Within BEEF-vdW, NaGaTe2 in P-3m1 is found to have a formation energy from the elements of -0.44 eV per atom.
Zr2Pt3In2 in R-3m was studied in DFT (LDA) (remark: doubtful: it includes the strain energy of another functional's geometry), where its formation energy from the elements equals -0.74 eV per atom.